Calculated properties

Crystal  Symmetry  Case  Method  Remark  Result
triclinic ordered In0.5Ga1.5O3  P-1  Mg(In) defect, growth conditions giving the lowest defect formation energy  r²SCAN with HSE06 band edges  further charges may be stable  defect formation energy at mid-gap 1.31 eV
MoFeP2  P63/mmc  -  DFT-r2SCAN  -  paramagnetic Curie–Weiss temperature 472 K
La3AgO6  P2/m  Hf on La's site, site 2n at 0.39 0.5 0.23, in equilibrium with the phases into which the crystal would decompose  r²SCAN with HSE06 band edges  further charges may be stable  formation energy at the VBM for charge state +1 -0.07 eV
hexagonal BaAuIn  P-6m2  -  DFT-r2SCAN  -  magnitude of C_Q(Au) 482 MHz; highest Au NQR frequency 241 MHz
R-3c Al6Ge5(11-20) on Fd-3m Si(111)  -  -  r²SCAN+rVV10 with HSE06 band edges  this method missed its lab check  electron barrier from Si into Al6Ge5 -0.04 eV
PdV2O6  C2/c  -  DFT-r2SCAN  -  electron polaron mass 3.7 mₑ
orthorhombic TaV4Al3  Pmmm  -  r²SCAN + spin-orbit coupling  -  Ta orbital moment for magnetization along the a axis -0.037 μ_B
orthorhombic MgIrGa4  Pmma  -  DFT-r2SCAN  -  EFG V_zz (Ir) -4.25 ×10²¹ V/m²; quadrupole asymmetry parameter for iridium 0.39
orthorhombic V3CrRu4  Pmmm  -  r²SCAN + spin-orbit coupling  -  orbital magnetic moment of chromium with spins along the b axis -0.003 μ_B; Cr orbital moment for magnetization along the a axis 0.007 μ_B
tetragonal SrLaMgNbO6  I-4  -  GW (G0W0 from r²SCAN)  -  calculated min. direct gap 5.61 eV; calculated energy gap including spin-orbit interaction 5.58 eV; calculated smallest direct gap including spin–orbit coupling (SOC) 5.62 eV
amorphous Al0.8Zr0.2O1.6 on Ge7Sn  -  -  DFT-r2SCAN  a learned potential made the glass; this method failed its lab check  volumetric mass density of the gate dielectric 3.479 g/cm^3; gate dielectric optical permittivity ε_opt 3.009
monoclinic MgGa4O7  C2/c  Ga(i) defect  DFT-HSE06  -  charge-state transition level (+1/+3) referenced to the VBM 3.35 eV; charge-state transition level (+1/+3) under the CBM 1.16 eV
Ba3CoON2  P4/mmm  -  DFT-r2SCAN  -  calculated min. direct gap 0.73 eV
tetragonal Ni4IrGa5  P4/mmm  -  DFT-r2SCAN  -  EFG V_zz (Ir) 8.55 ×10²¹ V/m²; quadrupole asymmetry parameter for iridium 0.00; magnitude of C_Q(Ir) 169 MHz; highest Ir NQR frequency 84.3 MHz
tetragonal Zr2FeRh  P4/mmm  -  r²SCAN + spin-orbit coupling  -  orbital contribution to the Zr magnetic moment with spins oriented along the c axis -0.010 μ_B; Zr orbital moment for magnetization along the a axis -0.011 μ_B; Fe orbital moment for magnetization along the a axis 0.029 μ_B
Cr3FeRh4  I4/mmm  -  DFT-r2SCAN  -  ΔE_hull 7 meV/atom